Calculated properties

compound, theory, remark, "bond strength (BDE, 0 K) [eV]"
gas-phase dissociation VO(OMe)2 → VO(OMe) + OCH3, B2GP-PLYP-D3(BJ)//ωB97X-D3(BJ), not checked against measurements, 4.53